Task: estimate the DD-PBE0 result for one H2O molecule incorporated in a-Ga₂O₃ (intact or as two OH groups) (at a site beside a void where it rests at charge 0 as two hydroxyls, with O bonded to Ga at 1.89 Å, Ga at 2.10 Å, and O bonded to Ga at 1.87 Å, Ga at 1.90 Å) (remark: a learned potential made the glass; not checked against measurements, and a related check on crystals missed; one site in one model; includes a lasting rearrangement of the glass).
Answer: energy as two hydroxyls less that as the whole molecule -0.70 eV

Q: What does HSE06 give for one incorporated water molecule, molecular or as an OH pair, in amorphous Ga-Zn-O with atomic ratio Ga:Zn = 5:1 (at a site beside a void where it rests at charge 0 as a whole molecule, with O bonded to Ga at 2.14 Å) (remark: a learned potential made the glass; not checked against measurements, and a related check on crystals missed; one site in one model)?
A: The energy as two hydroxyls less that as the whole molecule is 0.09 eV.